CuAsTe (Pnma), wavelength: 2500, thickness: 10
functional: r2SCAN+rVV10
yellowness b*: 0.0
chroma C*: 1
share of sunlight that a flat surface absorbs: 59 %
transmittance of daylight through a film 10 nm thick: 34 %
width of the hyperbolic range of photon energy: 0.00 eV
contrast of the reflectance between polarisations at 2500 nm: 25 points

Hf1 N1 Ta1 (#129), wavelength: 555, thickness: 200
functional: PBEsol
yellowness b*: 13
chroma C*: 13
share of sunlight that a flat surface absorbs: 39 %
transmittance of daylight through a film 200 nm thick: 0.00 %
width of the hyperbolic range of photon energy: 0.00 eV
contrast of the reflectance between polarisations at 555 nm: 5 points

L21 AgAuZn2, wavelength: 633, thickness: 10
functional: r²SCAN
yellowness b*: 8
chroma C*: 25
share of sunlight that a flat surface absorbs: 17 %
transmittance of daylight through a film 10 nm thick: 52 %
width of the hyperbolic range of photon energy: 0.00 eV
contrast of the reflectance between polarisations at 633 nm: 0 points

Ga2 Sc7 Te2 (#12), wavelength: 633, thickness: 10
functional: PBEsol
yellowness b*: 5
chroma C*: 5
share of sunlight that a flat surface absorbs: 51 %
transmittance of daylight through a film 10 nm thick: 37 %
width of the hyperbolic range of photon energy: 0.00 eV
contrast of the reflectance between polarisations at 633 nm: 8 points

Ho4 Mn3 Ru1 Si4 (#6), wavelength: 555, thickness: 200
functional: r²SCAN
yellowness b*: 6
chroma C*: 6
share of sunlight that a flat surface absorbs: 49 %
transmittance of daylight through a film 200 nm thick: 0.00 %
width of the hyperbolic range of photon energy: 0.00 eV
contrast of the reflectance between polarisations at 555 nm: 2 points

Ti6ON5 (C2/m), wavelength: 633, thickness: 10
functional: r²SCAN
yellowness b*: 15
chroma C*: 16
share of sunlight that a flat surface absorbs: 24 %
transmittance of daylight through a film 10 nm thick: 51 %
width of the hyperbolic range of photon energy: 0.00 eV
contrast of the reflectance between polarisations at 633 nm: 0 points

Al1 Mg1 Y3 (#63), wavelength: 555, thickness: 200
functional: PBEsol
yellowness b*: 1
chroma C*: 1
share of sunlight that a flat surface absorbs: 43 %
transmittance of daylight through a film 200 nm thick: 0.00 %
width of the hyperbolic range of photon energy: 0.00 eV
contrast of the reflectance between polarisations at 555 nm: 3 points

Hg1 Pb2 Sb2 (#166), wavelength: 633, thickness: 10
functional: r²SCAN
yellowness b*: -4
chroma C*: 5
share of sunlight that a flat surface absorbs: 19 %
transmittance of daylight through a film 10 nm thick: 19 %
width of the hyperbolic range of photon energy: 0.00 eV
contrast of the reflectance between polarisations at 633 nm: 14 points

Cd2 Na1 (#191), wavelength: 633, thickness: 10
functional: PBEsol
yellowness b*: -1
chroma C*: 1
share of sunlight that a flat surface absorbs: 22 %
transmittance of daylight through a film 10 nm thick: 20 %
width of the hyperbolic range of photon energy: 0.00 eV
contrast of the reflectance between polarisations at 633 nm: 2 points

Cd11 Na3 (#71), wavelength: 950, thickness: 10
functional: r2SCAN+rVV10
yellowness b*: 2
chroma C*: 2
share of sunlight that a flat surface absorbs: 22 %
transmittance of daylight through a film 10 nm thick: 25 %
width of the hyperbolic range of photon energy: 0.00 eV
contrast of the reflectance between polarisations at 950 nm: 7 points

Ti3SiN2 (P63/mmc), wavelength: 633, thickness: 10
functional: PBEsol
yellowness b*: 9
chroma C*: 9
share of sunlight that a flat surface absorbs: 35 %
transmittance of daylight through a film 10 nm thick: 24 %
width of the hyperbolic range of photon energy: 0.00 eV
contrast of the reflectance between polarisations at 633 nm: 1 points

As1 Ga1 Ni6 (#123), wavelength: 1240, thickness: 10
functional: r²SCAN
yellowness b*: 7
chroma C*: 7
share of sunlight that a flat surface absorbs: 34 %
transmittance of daylight through a film 10 nm thick: 20 %
width of the hyperbolic range of photon energy: 0.00 eV
contrast of the reflectance between polarisations at 1240 nm: 1 points

Hf2 Pd1 (#139), wavelength: 633, thickness: 10
functional: r²SCAN
yellowness b*: 4
chroma C*: 5
share of sunlight that a flat surface absorbs: 41 %
transmittance of daylight through a film 10 nm thick: 20 %
width of the hyperbolic range of photon energy: 0.00 eV
contrast of the reflectance between polarisations at 633 nm: 4 points

Co2 Cu1 Ge2 (#62), wavelength: 633, thickness: 10
functional: r²SCAN
yellowness b*: 5
chroma C*: 6
share of sunlight that a flat surface absorbs: 44 %
transmittance of daylight through a film 10 nm thick: 30 %
width of the hyperbolic range of photon energy: 0.00 eV
contrast of the reflectance between polarisations at 633 nm: 12 points

In3Te2Se2 (C2/m), wavelength: 633, thickness: 10
functional: PBEsol
yellowness b*: -10
chroma C*: 10
share of sunlight that a flat surface absorbs: 57 %
transmittance of daylight through a film 10 nm thick: 33 %
width of the hyperbolic range of photon energy: 0.08 eV
contrast of the reflectance between polarisations at 633 nm: 5 points

Ba2ScAs2 (Ibam), wavelength: 633, thickness: 10
functional: PBEsol
yellowness b*: -3
chroma C*: 3
share of sunlight that a flat surface absorbs: 69 %
transmittance of daylight through a film 10 nm thick: 50 %
width of the hyperbolic range of photon energy: 0.00 eV
contrast of the reflectance between polarisations at 633 nm: 3 points

Al1 Hf4 N3 (#194), wavelength: 555, thickness: 200
functional: PBEsol
yellowness b*: 5
chroma C*: 7
share of sunlight that a flat surface absorbs: 37 %
transmittance of daylight through a film 200 nm thick: 0.00 %
width of the hyperbolic range of photon energy: 0.00 eV
contrast of the reflectance between polarisations at 555 nm: 12 points

half-Heusler MgNiSb, wavelength: 555, thickness: 200
functional: PBEsol
yellowness b*: -28
chroma C*: 31
share of sunlight that a flat surface absorbs: 45 %
transmittance of daylight through a film 200 nm thick: 3 %
width of the hyperbolic range of photon energy: 0.00 eV
contrast of the reflectance between polarisations at 555 nm: 0 points

In1 N4 Nb3 (#221), wavelength: 633, thickness: 10
functional: PBEsol
yellowness b*: 36
chroma C*: 36
share of sunlight that a flat surface absorbs: 21 %
transmittance of daylight through a film 10 nm thick: 57 %
width of the hyperbolic range of photon energy: 0.00 eV
contrast of the reflectance between polarisations at 633 nm: 0 points

In4 S1 (#87), wavelength: 193, thickness: 10
functional: r2SCAN+rVV10
yellowness b*: -1
chroma C*: 1
share of sunlight that a flat surface absorbs: 29 %
transmittance of daylight through a film 10 nm thick: 14 %
width of the hyperbolic range of photon energy: 0.00 eV
contrast of the reflectance between polarisations at 193 nm: 7 points

Co1 Ga8 Lu2 (#123), wavelength: 633, thickness: 10
functional: r²SCAN
yellowness b*: 1
chroma C*: 1
share of sunlight that a flat surface absorbs: 35 %
transmittance of daylight through a film 10 nm thick: 14 %
width of the hyperbolic range of photon energy: 0.00 eV
contrast of the reflectance between polarisations at 633 nm: 4 points

Ca3 Ni1 Sn3 (#12), wavelength: 633, thickness: 10
functional: r²SCAN
yellowness b*: -1
chroma C*: 2
share of sunlight that a flat surface absorbs: 53 %
transmittance of daylight through a film 10 nm thick: 31 %
width of the hyperbolic range of photon energy: 0.11 eV
contrast of the reflectance between polarisations at 633 nm: 13 points

Ta1 Te5 (#63), wavelength: 633, thickness: 10
functional: r²SCAN
yellowness b*: 0.0
chroma C*: 1
share of sunlight that a flat surface absorbs: 51 %
transmittance of daylight through a film 10 nm thick: 36 %
width of the hyperbolic range of photon energy: 0.14 eV
contrast of the reflectance between polarisations at 633 nm: 21 points

Hf2 Mn3 Nb1 (#11), wavelength: 633, thickness: 10
functional: r²SCAN
yellowness b*: -1
chroma C*: 1
share of sunlight that a flat surface absorbs: 42 %
transmittance of daylight through a film 10 nm thick: 17 %
width of the hyperbolic range of photon energy: 0.00 eV
contrast of the reflectance between polarisations at 633 nm: 3 points